Simulation summary

compound & space group & system & theory & remark & surface energy σ [J/m2] \\
\hline
Co2PdTe6 & P-31m & (0001) surface, no spin & r2SCAN+rVV10 & - & 0.35 \\
AlSiTe & R$\bar{3}$m & (0001) slab & r2SCAN+rVV10 & - & 0.12 \\
HfMoN$_{2}$ & Pnma & (110) slab & DFT (r2SCAN) & - & 2.14 \\
AcGe$_{2}$ & I4$_{1}$/amd & (112) slab & DFT (r2SCAN) & - & 0.64 \\
SrSn3Se4 & R3m & (11-20) surface & DFT (r2SCAN) & perhaps lowered by a distortion & 0.23 \\
HfPt$_{3}$ & Pmmn & (100) slab & DFT (r2SCAN) & - & 1.95 \\
LiTlCdSe$_{3}$ & Cm & (111) slab & r2SCAN+rVV10 & - & 0.53 \\
CdInSbTe & R3m & (01-18) surface & DFT (r2SCAN) & - & 0.35 \\